DFT results

rhombohedral CuLaSeTe [R-3m, no. 166] / DFT (PBEsol) / lowest optical phonon at the zone centre (negative if imaginary) 38.34 cm⁻¹
tetragonal LiNa3Cs4Se4 [I-42m, no. 121] / r2SCAN meta-GGA / volume 32.6 Å³/atom
monoclinic Ti2Zr4O3 [C2/m, no. 12] / SevenNet-0 (machine-learned potential) / transverse speed of sound in a polycrystal 2.862 km/s / elastic Debye temperature 396.5 K
ZnO [F-43m], +1.6% biaxial strain in the (110) plane, other dimensions held / DFT-LDA / calculated smallest direct gap 0.546 eV; vs experimental value: unstrained ZnO (zinc blende, F-43m): band gap 3.27 eV
monoclinic CaClBr [P2_1/m, no. 11] / OFR2 / volume 27.1 Å³/atom
Ta2NbC2N [Cm] / r2SCAN meta-GGA / mean distance from N to its 6 nearest neighbours 2.255 Å / mean distance from C to its 6 nearest neighbours 2.253 Å
tetragonal AgCuB2S4 [I-4, no. 82], +2.4% biaxial strain in the (100) plane / r2SCANh / volume 15.5 Å³/atom
BaAlSnH [P3m1], on the lattice of SrAlSnH / r2SCAN meta-GGA / calculated band gap 0.98 eV
orthorhombic Li5NBr2 [Immm, no. 71] / DFT (PBEsol) (remark: without LO-TO splitting) / highest zone-center phonon frequency 661 cm-1
rhombohedral MgB2GeO6 [R-3, no. 148], +1.5% biaxial strain in the (11-20) plane / DFT-LDA / volume 8.7 Å³/atom
hexagonal Sn2AgTi6 [P-62m, no. 189] / r2SCAN meta-GGA / density of states within about 0.2 eV of the Fermi level 0.954 states/eV per atom
NaBaSF [P4/nmm] / r2SCAN+D4 / volume 22.4 Å³/atom
HfZrS2Se2 [Cm], +2% uniaxial strain along [010] / r2SCAN+D3(BJ) (remark: without LO-TO splitting) / highest zone-center phonon frequency 305 cm-1
trigonal In3Ni2 [P-3m1, no. 164] / vdW-DF2 / resistivity times mean free path, ρλ (along c) 20.21 10⁻¹⁶ Ω m²
orthorhombic Zn2Pt3CdMg2 [Immm, no. 71] / DFT (PBEsol) / bulk modulus 137 GPa
trigonal Mo3WSSe7 [P3m1, no. 156], at 6 GPa / PET-OMAD-S+D3(BJ) (machine-learned potential) / volume 17.2 Å³/atom
tetragonal Nb2TiCN2 [I4/mmm, no. 139] / DFT-LDA / density of states within about 0.2 eV of the Fermi level 0.352 states/eV per atom
rhombohedral SbAlO3 [R3m, no. 160] / MACE-MPA-0 (machine-learned potential) / volume 12.1 Å³/atom
Sc2OS2 [Cmc21] / MACE-MPA-0+D3(BJ) (machine-learned potential) / lowest optical phonon at the zone centre (negative if imaginary) 130.8 cm⁻¹
InN (indium nitride) / r2SCAN meta-GGA / lowest optical phonon at the zone centre (negative if imaginary) 87.01 cm⁻¹
W2CoPt [Pmm2] / DFT (PBEsol) / bulk modulus 315 GPa
orthorhombic GeTe2 (germanium ditelluride) [Pbcn, no. 60], +2.25% shear strain between [100] and [001] / r2SCAN meta-GGA / energy relative to the unstrained cell 1.184 meV/atom / shear stress 0.547 GPa
tetragonal AlNi2 [I4/mmm, no. 139], on the lattice of Pt2Al / DFT (PBEsol) / resistivity times mean free path, ρλ (in the basal plane) 9.514 10⁻¹⁶ Ω m² / resistivity times mean free path, ρλ (along c) 9.336 10⁻¹⁶ Ω m²
MgCdSSe [Pmm2] / DFT (PBEsol) / formation energy -0.95 eV/atom